GaIn2Ag3O6 (C2/m, No. 12) was studied in PBEsol+D3(BJ), where its electron band mass equals 0.29 m_e.

Within DFT-HSE06, chalcopyrite SnMgP2 is found to have a calculated lowest direct bandgap of 2.131 eV.